First-principles data

| Formula | Symmetry | Case | Theory | Remark | Result |
|---|---|---|---|---|---|
| GaZr2Sb3 | P-4m2, no. 115 | +1.2% shear deformation between [100] and [001] | DFT (PBEsol) | - | density of states within about 0.2 eV of the Fermi energy 0.362 states/eV per atom; energy relative to the unstrained structure 0.634 meV atom⁻¹; σ_shear 0.771 GPa |
| Ni3Al2As | R-3m, no. 166 | - | DFT-LDA | doubtful: the average over energy may be far from the value at the Fermi level itself, and can even change the other way | density of states within about 0.2 eV of the Fermi energy 0.433 states/eV per atom |
| Au5Pd | R32 | - | PBEsol+SOC | - | density of states within about 0.2 eV of the Fermi energy 0.341 states/eV per atom |
| AuAgTi | I4mm, no. 107 | - | WC | - | density of states within about 0.2 eV of the Fermi energy 0.582 states/eV per atom; average band velocity magnitude at E_F 2.257 10⁵ m/s; spin polarization near the Fermi level 32.94 %; maximum local spin moment 0.301 Bohr magnetons |
| Rh4Cr | I4/m, no. 87 | +1% [100] uniaxial strain, lateral dimensions fixed | AM05+SOC | - | density of states within about 0.2 eV of the Fermi energy 1.139 states/eV per atom; maximum local spin moment 1.981 Bohr magnetons; maximum on-site orbital magnetic moment (absolute value) 0.017 Bohr magnetons |
| Mg3Sc4Cu | P4/mmm | - | r2SCAN meta-GGA | - | density of states within about 0.2 eV of the Fermi energy 0.913 states/eV per atom |
| Sn5GeSi3C | Cm, no. 8 | (001) biaxial strain, ε_∥ = -4.5%, ε_⊥ = 0 | rVV10 | - | density of states within about 0.2 eV of the Fermi energy 0.063 states/eV per atom |
| TaCo2In | Fm-3m | on the lattice of TaRu2In | r2SCAN meta-GGA | - | density of states within about 0.2 eV of the Fermi energy 0.368 states/eV per atom; average band velocity magnitude at E_F 3.457 10⁵ m/s; spin polarization near the Fermi level 15.18 %; maximum local spin moment 1.284 Bohr magnetons |